Simulation summary

Sm₂PdO₄ (samarium palladium oxide) (space group Cmce) was studied in r2SCAN, where its heat of formation equals -2.85 eV/atom.
Within HSE06, Cd₂₄ZnBe₇O₃₂ (cadmium zinc beryllium oxide) (space group Cm) is found to have a heat of formation of -1.38 eV/atom.
La₂NiO₄ (lanthanum nickel oxide) (space group P4₂/ncm) was studied in HSE06, where its heat of formation equals -2.92 eV/atom.
tetragonal VIr (non-spin-polarized) was studied in r2SCAN, where its heat of formation equals -0.56 eV/atom.
Within r2SCAN, TiRuAs (titanium ruthenium arsenide) (space group Ima2) is found to have a heat of formation of -0.80 eV/atom.
Within r2SCAN, Sr3MnRuO7 (space group I4mm) is found to have a heat of formation of -2.46 eV/atom.
Fe₂GeSi (space group P4/mmm) was studied in r2SCAN, where its heat of formation equals 0.05 eV/atom.
Within r2SCAN, intermetallic PdIn₆Sn₂ (space group Amm2) is found to have a heat of formation of -0.12 eV/atom.
Ti3B3N (space group Cmcm) was studied in r2SCAN+rVV10, where its heat of formation equals -1.33 eV/atom.
Within r2SCAN, MgPd₁₄Sb (magnesium palladium antimonide) (space group P4/mmm) is found to have a heat of formation of -0.24 eV/atom.
intermetallic Sc₃₁CrAg₃₂ (space group Im3̄m) was studied in PBEsol, where its heat of formation equals -0.28 eV/atom.
Within r2SCAN, ScZrN2 (space group P4/mmm) is found to have a heat of formation of -2.11 eV/atom.
Within r2SCAN+rVV10, SrCd₁₁Zn₄Se₁₆ (strontium cadmium zinc selenide) (space group I4̄2m) is found to have a heat of formation of -0.81 eV/atom.
Within HSE06, CdAl₄As₄S (space group Pmn2₁) is found to have a heat of formation of -0.66 eV/atom.
Within HSEsol, Be₈GeSi₈Sb₁₅ (space group C2) is found to have a heat of formation of 0.04 eV/atom.
ThOSe (space group P4/nmm) was studied in optB86b-vdW, where its heat of formation equals -3.06 eV/atom.
Within r2SCAN, Zr₂CS MAX phase is found to have a heat of formation of -1.55 eV/atom.
intermetallic Ti₂MoPb (space group P4/mmm) was studied in r2SCAN, where its heat of formation equals -0.15 eV/atom.
Within r2SCAN, intermetallic Mn₅Ni₈Sn₃ (space group R3̄m) is found to have a heat of formation of -0.24 eV/atom.
intermetallic Rh₄Zn₃Al (space group P4/mmm) was studied in r2SCAN, where its heat of formation equals -0.65 eV/atom.
Cu8Sn3VSe4S8 (space group Cm) was studied in r2SCAN, where its heat of formation equals -0.45 eV/atom.
GeSbTe₃ (space group R3̄) was studied in r2SCAN+rVV10, where its heat of formation equals -0.11 eV/atom.
intermetallic MgPd₂Sn₂ (space group Pmmn) was studied in r2SCAN, where its heat of formation equals -0.55 eV/atom.
Within r2SCAN, Zr₄PS₅ (space group C2/m) is found to have a heat of formation of -1.76 eV/atom.
Within r2SCAN, intermetallic TiCu₃Ag (space group Pnma) (non-spin-polarized) is found to have a heat of formation of 0.01 eV/atom.
Pt15B16As (space group Cm) was studied in r2SCAN, where its heat of formation equals -0.13 eV/atom.
Cd4SiS6 (space group Cc) was studied in r2SCAN+rVV10, where its heat of formation equals -0.80 eV/atom.
Ba₂BiInS₅ (barium bismuth indium sulfide) (space group Cmc2₁) was studied in r2SCAN, where its heat of formation equals -1.49 eV/atom.
MnTiSe₄ (manganese titanium selenide) (space group P2/m) was studied in r2SCAN+rVV10, where its heat of formation equals -0.97 eV/atom.
Within HSE06, MgZn₃Se₄ (magnesium zinc selenide) (space group I4̄2m) is found to have a heat of formation of -1.00 eV/atom.
Within r2SCAN, BaPtGe₃ (barium platinum germanide) (space group I4mm) is found to have a heat of formation of -0.68 eV/atom.
Within HSEsol, Pb₇CdSn₈Te₁₆ (lead cadmium tin telluride) (space group Cm) is found to have a heat of formation of -0.35 eV/atom.